Computed values

Ca5O4(OH)2 in P-3m1, scheme: MBD-FI, parts: layers | HSE06+MBD-FI (on r²SCAN+rVV10's structures, with its gain from restacking) | exfoliation energy at the HSE06+MBD-FI level: 52.1 meV Å⁻²